First-principles data

Formula & Space group & System & Functional & Remark & Result \\
\hline
SrPd$_{2}$Ga & R$\bar{3}$m & neutral Ga monovacancy (V$_{Ga}$) (site 1 of 2), 48 atoms/cell & r2SCAN+D3(BJ)-ATM & - & near-Fermi-level density of states (DOS, window half-width ≈ 0.4 eV) 0.385 states/eV per atom \\
Fe5CoNi4 & - & (110) film, about 8 Å thick ({310} on the underlying tetragonal axes), with Mn for the outermost Fe & HSE06 hybrid DFT & doubtful: the cells may be in different spin or electronic states, so their differences needn't come from the stated change & vacuum work function 3.9 eV \\
In2GaAlAs4 & I-42m & Sn substituting for Ga, 1 in 5 & PET-OMat-S (machine-learned potential) & - & substitution energy E$_{sub}$ 0.6 eV \\
Hf$_{2}$TiS$_{2}$Se$_{4}$ & - & substitutional Bi impurity at the S site (Bi$_{S}$) in a sheet, on 1 of 6 sublattice sites & DFT-LDA & - & vacuum work function 5.6 eV \\
Hf$_{3}$ZrC$_{2}$N$_{2}$ & R3m & - & DFT (PBEsol) & - & near-Fermi-level density of states (DOS, window half-width ≈ 0.2 eV) 0.231 states/eV per atom \\
KBaVF6 & P3m1 & neutral Cu interstitial, 27-atom cell & WC & - & computed energy separation between the highest filled and lowest empty states 0.042 eV \\
Nb$_{5}$Ru$_{6}$Pt & Immm & - & r2SCAN meta-GGA & - & cell length a 4.293 Å; b-axis length 6.820 Å; length of lattice vector c 12.78 Å; crystallographic density D$_{x}$ 11.24 g/cm3; avg. NN distance r$_{NN}$ 2.651 Å; average distance from Ru to its 13 nearest neighbors 2.859 Å \\
delafossite AgAlO$_{2}$ & R$\bar{3}$m & (10$\bar{1}$0)-oriented surface, d$_{slab}$ = 6.7 Å & DFT-LDA & - & vacuum work function 5.6 eV \\
Sc$_{5}$As$_{4}$Se & Immm & (010)-oriented surface, d$_{slab}$ = 8.1 Å & r2SCAN meta-GGA & - & surface formation energy 0.7 J/m² \\
CrTi$_{2}$ZrN$_{4}$ & I4/mmm & neutral Cr monovacancy (V$_{Cr}$), 32 atoms/cell & MGGAC & - & near-Fermi-level density of states (DOS, window half-width ≈ 0.4 eV) 0.321 states/eV per atom; spin polarisation of the electronic states near the Fermi level 3.15 %; M$_{tot}$ per cell 8.299 μ_B; maximum atom-resolved spin moment 2.692 μ_B \\
SrCa$_{5}$Se$_{6}$ & C2/m & (010)-oriented surface, d$_{slab}$ = 6.3 Å & HISS & - & electron affinity χ 2.6 eV \\
Au4AlP10 & R3m & neutral P vacancy (site 3 of 4), 30-atom cell & r2SCAN meta-GGA & - & average displacement of first-nearest-neighbor atoms away from the defect site -0.121 Å; max. displacement of host atoms 0.414 Å \\
WRh$_{6}$Sn & P4/mmm & neutral Rh monovacancy (V$_{Rh}$) (next to 8 Rh and 4 Sn), 32 atoms/cell & r2SCAN meta-GGA & - & average displacement of first-nearest-neighbor atoms away from the defect site -0.014 Å; max. displacement of host atoms 0.065 Å \\
SrZn$_{11}$ & I4$_{1}$/amd & substitutional Hg impurity at the Zn site (Hg$_{Zn}$) (site 1 of 3), on 1 of 22 sublattice sites & r2SCAN meta-GGA & - & cell length a 10.67 Å; length of lattice vector c 6.835 Å; average nearest-neighbor distance at the 12-coordinate dopant site 2.902 Å; ΔV/V (per-atom volumes) 1.908 % \\
HfZr4Co5 & P4/mmm & Na substituting for Zr (site 1 of 2), 1 in 16 & DFT (PBEsol) & - & cell length a 3.142 Å; length of lattice vector c 15.62 Å; average nearest-neighbor distance at the 8-coordinate dopant site 2.849 Å; ΔV/V (per-atom volumes) -0.135 % \\
ScGeNbO$_{6}$ & P4$_{2}$nm & substitutional Fe impurity at the Ge site (Fe$_{Ge}$), 12.5% Fe substitution & r2SCANh & - & computed largest energy gap near the Fermi level 1.826 eV; computed energy separation between the highest filled and lowest empty states 1.826 eV; M$_{tot}$ per cell 4 μ_B; maximum atom-resolved spin moment 3.389 μ_B \\